Simulation summary

LAK run on Sn7Ge (Cm, #8) (remark: doubtful: it includes the strain energy of another functional's geometry) finished: ΔEf = 0.07 eV/atom
PET-OMat-S (machine-learned potential) run on Al4NPAs2 (Pmm2, #25) (remark: doubtful: it includes the strain energy of another functional's geometry) finished: ΔEf = 0.04 eV/atom
MACE-MPA-0 (machine-learned potential) run on SnGeC3 (R3m, #160) finished: ΔEf = 0.98 eV/atom
r2SCAN+rVV10 run on MoVS3Se (P3m1, #156) (remark: doubtful: it includes the strain energy of another functional's geometry) finished: ΔEf = -1.02 eV/atom